{"compound": "FeRuPt4", "space_group": "Cmmm, No. 65", "method": "hybrid DFT (HSE06)", "net magnetic moment [μB per atom]": 0.87}
{"compound": "NbCo2Cu", "space_group": "Fm-3m, No. 225", "system": "keeping the NbCo2Al lattice", "method": "DFT (PBEsol)", "net magnetic moment [μB per atom]": 0.00}
{"compound": "K2MnI5Br", "space_group": "I4mm, No. 107", "system": "keeping the Rb2MnI5Br lattice", "method": "DFT (PBEsol)", "net magnetic moment [μB per atom]": 0.34}
{"compound": "PtAsO2F6", "space_group": "Cmmm", "method": "PBEsol+SOC", "net magnetic moment [μB per atom]": 0.08}
{"compound": "MnAgZnIn", "space_group": "P4mm, No. 99", "system": "ε_[110] = -0.75%, uniaxial", "method": "DFT (PBEsol)", "remark": "doubtful: it relaxed to a cell whose proportions differ from the given one's by over 8%", "net magnetic moment [μB per atom]": 0.71}
{"compound": "MnFe2Co3", "space_group": "P4/mmm, No. 123", "system": "under biaxial strain of -1.2% in the (110) plane", "method": "DFT (PBEsol)", "net magnetic moment [μB per atom]": 2.24}
{"compound": "Ba2TiFeO6", "space_group": "Fm-3m, No. 225", "method": "BEEF-vdW", "net magnetic moment [μB per atom]": 0.40}
{"compound": "infinite-layer LaNiO2", "method": "HSEsol", "net magnetic moment [μB per atom]": 0.24}
{"compound": "Cu2Sb-type manganese aluminum germanide", "system": "pressurized to 5 GPa", "method": "DFT (r2SCAN)", "net magnetic moment [μB per atom]": 0.77, "measured": "MnAlGe (Cu2Sb type, P4/nmm) at ambient pressure: saturation moment per atom 0.567 μB"}
{"compound": "VClBr3", "space_group": "Pmn21, No. 31", "system": "pressurized to 3 GPa", "method": "HSE06+D3(BJ)", "net magnetic moment [μB per atom]": 0.20}
{"compound": "Cr2MoFe", "space_group": "R-3m, No. 166", "method": "DFT (LDA)", "net magnetic moment [μB per atom]": 0.00}
{"compound": "RhNi3", "space_group": "I4/mmm, No. 139", "method": "DFT (PBEsol)", "net magnetic moment [μB per atom]": 0.67}